According to HSE06 on r2SCAN geometries, an O atom (bonded to 3 In and 1 Zn; 3.98 Å from the defect) at an O vacancy holding two H (charge 0; as two H on metals; the missing O was bonded to 3 In and 1 Zn; nearest metals In at 2.1 Å, In at 2.2 Å, Zn at 2.3 Å, In at 3.1 Å and In at 3.2 Å) in amorphous 10:1:1 indium-gallium-zinc oxide (remark: such values missed their lab check; a learned potential made the glass; the sign means little, as η is near 1) has a NQCC C_Q for ¹⁷O of -1.56 MHz.

According to LAK on r2SCAN geometries, an O atom (bonded to 1 In and 3 Zn; 2.66 Å from the defect) at an O vacancy holding one H (charge +1; as H on metal; the missing O was bonded to 1 In and 3 Zn; nearest metals Zn at 1.9 Å, Zn at 2.0 Å, In at 2.0 Å, Zn at 2.8 Å and Zn at 3.3 Å) in amorphous InGaZnO4 (remark: such values missed their lab check; a learned potential made the glass; includes a lasting rearrangement of the glass) has a NQCC C_Q for ¹⁷O of 3.47 MHz.

According to r2SCAN with semicore states, an O atom (bonded to 2 In and 1 Ga at 1.83 to 2.09 Å) in amorphous In-Ga-Zn oxide (In:Ga:Zn = 1:4:1) (defect-free, quenched sample 2) (remark: such values missed their lab check; a learned potential made the glass) has a NQCC C_Q for ¹⁷O of 5.29 MHz.

At the LAK on r2SCAN geometries level, an O atom (neighbours Zn at 1.97 Å (which has 3 O), Zn at 2.00 Å (4 O), Zn at 2.09 Å (4 O), In at 2.10 Å (5 O); 2.43 Å from the defect) at an O vacancy (charge 0; the missing O was bonded to 2 In and 2 Zn; nearest metals Zn at 1.7 Å, In at 2.0 Å, Zn at 2.3 Å, In at 2.5 Å and In at 3.2 Å) in amorphous In-Ga-Zn oxide (In:Ga:Zn = 3:1:2) (remark: such values missed their lab check; a learned potential made the glass; it may ionize in a larger cell; the sign means little, as η is near 1) shows a NQCC C_Q for ¹⁷O of 2.26 MHz and an electric field gradient asymmetry parameter of 0.98.

According to r²SCAN, an O atom (bonded to 3 Ga; 2.72 Å from the defect) at interstitial H (charge +1; as a hydroxyl; nearest metals Ga at 2.4 Å, Ga at 2.6 Å, Ga at 2.6 Å, Ga at 3.1 Å and Ga at 3.4 Å) in amorphous Ga2O3 (remark: such values missed their lab check; a learned potential made the glass; includes a lasting rearrangement of the glass) has a NQCC C_Q for ¹⁷O of 5.78 MHz and an electric field gradient asymmetry parameter of 0.13.

According to LAK on r2SCAN geometries, an O atom (bonded to 1 In, 1 Ga and 2 Zn; 2.99 Å from the defect) at an O vacancy (charge 0; the missing O was bonded to 2 In and 1 Ga; nearest metals Ga at 1.4 Å, In at 1.8 Å, In at 2.3 Å, Zn at 2.7 Å and Zn at 3.4 Å) in amorphous 4:2:3 indium-gallium-zinc oxide (remark: such values missed their lab check; a learned potential made the glass; the sign means little, as η is near 1) has a NQCC C_Q for ¹⁷O of -3.86 MHz.

At the r²SCAN level, an O atom (bonded to 3 In and 1 Zn; to 2 In and 1 Zn without the defect; 2.52 Å from the defect) at an O vacancy holding one H (charge -1; as H on metal; the missing O was bonded to 3 In and 1 Zn; nearest metals In at 2.0 Å, In at 2.1 Å, Zn at 2.3 Å, In at 2.5 Å and Zn at 3.3 Å) in amorphous 2:1:1 indium-gallium-zinc oxide (remark: such values missed their lab check; a learned potential made the glass; it may ionize in a larger cell; metals trap two of the electrons, and in HSE06 such forms are almost never as stable as charge +1; includes a lasting rearrangement of the glass) shows a NQCC C_Q for ¹⁷O of -2.11 MHz and an electric field gradient asymmetry parameter of 0.37.

At the HSE06 on r2SCAN geometries level, an O atom (bonded to 2 In and 1 Ga at 1.90 to 2.17 Å) in amorphous indium-gallium oxide (3:1 In:Ga) (defect-free, quenched sample 4) (remark: such values missed their lab check; a learned potential made the glass) shows a NQCC C_Q for ¹⁷O of 6.56 MHz.

According to r²SCAN, an O atom (bonded to 3 In; 2.96 Å from the defect) at an O vacancy (charge 0; the missing O was bonded to 3 In; nearest metals In at 1.7 Å, In at 1.8 Å, In at 2.8 Å, In at 3.3 Å and In at 3.7 Å) in amorphous indium-zinc oxide (2:1 In:Zn) (remark: such values missed their lab check; a learned potential made the glass) has a NQCC C_Q for ¹⁷O of -5.51 MHz and an electric field gradient asymmetry parameter of 0.60.

According to LAK on r2SCAN geometries, an O atom (bonded to 2 In and 1 Ga; to 3 In and 1 Ga without the defect; 3.77 Å from the defect) at interstitial H (charge -1; as a hydroxyl; nearest metals Ga at 2.4 Å, In at 2.4 Å, Zn at 2.5 Å, Zn at 2.7 Å and In at 3.1 Å) in amorphous 2:2:1 indium-gallium-zinc oxide (remark: such values missed their lab check; a learned potential made the glass; metals trap two of the electrons, and in HSE06 such forms are almost never as stable as charge +1; includes a lasting rearrangement of the glass) has a NQCC C_Q for ¹⁷O of 4.58 MHz.

At the HSE06 on r2SCAN geometries level, an O atom (bonded to 2 In and 2 Zn at 1.97 to 2.23 Å) in amorphous 2:1:3 indium-gallium-zinc oxide (defect-free, quenched sample 2) (remark: such values missed their lab check; a learned potential made the glass) shows a NQCC C_Q for ¹⁷O of 5.94 MHz.

At the HSE06 on r2SCAN geometries level, an O atom (neighbours Ga at 1.85 Å (which has 4 O), Ga at 1.99 Å (4 O), Zn at 1.99 Å (4 O), In at 2.37 Å (5 O); 2.45 Å from the defect) at an O vacancy (charge 0; the missing O was bonded to 2 In and 1 Ga; nearest metals In at 1.6 Å, Ga at 1.9 Å, In at 2.0 Å, Ga at 3.2 Å and Ga at 3.2 Å) in amorphous In-Ga-Zn oxide (In:Ga:Zn = 1:3:2) (remark: such values missed their lab check; a learned potential made the glass) shows a NQCC C_Q for ¹⁷O of -2.87 MHz and an electric field gradient asymmetry parameter of 0.83.